Hf4In2BN (P-3m1, No. 164) was studied in r2SCAN, where its unit cell dimension a equals 3.345 Å and its c lattice constant equals 14.73 Å. VCr4Mo2 (C2/m, No. 12) was studied in PBEsol, where its density of electronic states g(E) within roughly 0.4 eV on either side of the Fermi level equals 0.646 states/eV per atom and its mixing energy relative to VMo6 and VCr6 in the R-3m structure equals 52.04 meV/atom.